Within DFT (LDA), tetragonal Zr2AgNi3In2 intermetallic (P-4m2, No. 115) (uniaxial strain ∥ [001]: -3%) is found to have a density of states within about 0.2 eV of the Fermi level of 0.676 states/eV per atom.
trigonal manganese cobalt germanide Mn2Co3Ge (P-3m1, No. 164) was studied in AM05+SOC, where its density of states within about 0.2 eV of the Fermi level equals 0.349 states/eV per atom, its largest spin moment on one atom equals 2.893 μB and its largest orbital moment on one atom, in size equals 0.033 μB.
orthorhombic ordered In0.5Ga0.5As (Cmmm, No. 65) was studied in r2SCAN+D3(BJ), where its density of states within about 0.2 eV of the Fermi level equals 0.486 states/eV per atom.
Ni3CuIn2 (P3m1) (on the lattice of Au3CuIn2) was studied in BEEF-vdW (remark: doubtful: a control may not isolate what it is meant to, or may not be quite as described), where its density of states within about 0.2 eV of the Fermi level equals 1.130 states/eV per atom, its spin polarisation near the Fermi level equals -17.74 % and its largest spin moment on one atom equals 0.122 μB.
W2NbSe4Te2 (P3m1) was studied in DFT (LDA), where its density of states within about 0.2 eV of the Fermi level equals 0.512 states/eV per atom.
Within DFT-r2SCAN, Cd4S3 (R-3m) is found to have a density of states within about 0.2 eV of the Fermi level of 0.126 states/eV per atom.
Within WC, tetragonal Ru3Pt2NiAl2 intermetallic (P4/mmm, No. 123) (under +5.4% shear between [001] and [110]) is found to have a density of states within about 0.2 eV of the Fermi level of 0.954 states/eV per atom.
Within DFT-r2SCAN, tetragonal HfIr6Sn intermetallic (P4/mmm, No. 123) is found to have a density of states within about 0.2 eV of the Fermi level of 0.712 states/eV per atom.
orthorhombic yttrium scandium bismuth selenide Y2Sc2BiSe3 (Cmmm, No. 65) (same cell size and shape as Y2Sc2BiTe3) was studied in DFT-r2SCAN, where its density of states within about 0.2 eV of the Fermi level equals 0.605 states/eV per atom.
Within DFT-PBEsol, VAu3 (P63/mmc) (remark: not the ground state) is found to have a density of states within about 0.2 eV of the Fermi level of 1.076 states/eV per atom, a spin polarisation near the Fermi level of 51.12 %, a shear modulus (Hill average) of 38.67 GPa, a Young's modulus (Hill average) of 107.6 GPa, an elastic constant C11 of 207.4 GPa and an elastic constant C12 of 152.6 GPa.
tetragonal Ba2Mg4AlSn3 intermetallic (P-4m2, No. 115) was studied in MGGAC, where its density of states within about 0.2 eV of the Fermi level equals 0.319 states/eV per atom.
Within optB88-vdW, CuAgIrBr6 (R3) (+2.4% biaxial strain in the (0001) plane) is found to have a density of states within about 0.2 eV of the Fermi level of 0.941 states/eV per atom.
Within TM, orthorhombic LaCoAlGa intermetallic (Cmc21, No. 36) is found to have a density of states within about 0.2 eV of the Fermi level of 0.442 states/eV per atom.
cubic Ti6NiAl intermetallic (Pm-3, No. 200) (biaxial ε∥ = -0.5%, (001) plane) was studied in optPBE-vdW, where its density of states within about 0.2 eV of the Fermi level equals 1.435 states/eV per atom, its energy relative to the unstrained cell equals 0.632 meV/atom and its mean in-plane stress, positive in tension equals -1.007 GPa.
Within DFT (LDA), Zr3O (R-3c) is found to have a density of states within about 0.2 eV of the Fermi level of 0.465 states/eV per atom.
orthorhombic Pd2InPb3 intermetallic (Fmm2, No. 42) was studied in DFT-PBEsol, where its density of states within about 0.2 eV of the Fermi level equals 0.400 states/eV per atom, its shear modulus (Hill average) equals 27.34 GPa, its Young's modulus (Hill average) equals 73.76 GPa, its Poisson's ratio (Hill average) equals 0.349, its longitudinal speed of sound in a polycrystal equals 3.151 km/s and its transverse speed of sound in a polycrystal equals 1.517 km/s.
Within r2SCAN+SOC, hexagonal Zr4O2SbS (P-6m2, No. 187) (under +2.25% shear between [0001] and [1-100]) is found to have a density of states within about 0.2 eV of the Fermi level of 0.488 states/eV per atom, an energy relative to the unstrained cell of 1.946 meV/atom and a shear stress of 1.716 GPa.
Within DFT-r2SCAN, tetragonal TiNi5Cu2 intermetallic (I4/mmm, No. 139) (biaxial ε∥ = -0.8%, (001) plane) (remark: doubtful: the average over energy may be far from the value at the Fermi level itself, and can even change the other way) is found to have a density of states within about 0.2 eV of the Fermi level of 0.702 states/eV per atom.
Within DFT-r2SCAN, orthorhombic CrCu3 intermetallic (Pmmn, No. 59) (remark: not the ground state) is found to have a density of states within about 0.2 eV of the Fermi level of 0.508 states/eV per atom, a spin polarisation near the Fermi level of 10.24 % and a largest spin moment on one atom of 3.232 μB.
Within HISS, rhombohedral aluminum bismuth selenide AlBi2Se4 (R-3m, No. 166) is found to have a density of states within about 0.2 eV of the Fermi level of 0.303 states/eV per atom.
hexagonal barium lead cobalt oxide BaPbCo2O6 (P-6m2, No. 187) (FM state) was studied in LAK, where its density of states within about 0.2 eV of the Fermi level equals 0.401 states/eV per atom, its spin polarisation near the Fermi level equals -99.97 % and its largest spin moment on one atom equals 0.775 μB.
trigonal NbSn2S4Se2 (P3m1, No. 156) was studied in DFT (LDA), where its density of states within about 0.2 eV of the Fermi level equals 0.361 states/eV per atom.
tetragonal magnesium gold phosphide MgAu5P (P4/mmm, No. 123) was studied in optB86b-vdW, where its density of states within about 0.2 eV of the Fermi level equals 0.338 states/eV per atom.
Within DFT-PBEsol, monoclinic Ba2SbGeAs (P21/m, No. 11) (remark: doubtful) is found to have a density of states within about 0.2 eV of the Fermi level of 0.141 states/eV per atom.